Calculated properties

## GaN, P–N complex (P(N)–N(i)), charge 0, spin 1/2, about Cs symmetry, nucleus: Ga with 3 N at 1.92 to 1.93 Å and 1 P at 2.17 Å, 2.17 Å from the atom with the most spin
PBEsol on HSE06 geometries results
CQ(⁶⁹Ga): 9.12 MHz
spin-up minus spin-down electron count in the atom's Voronoi cell: 0.003 electrons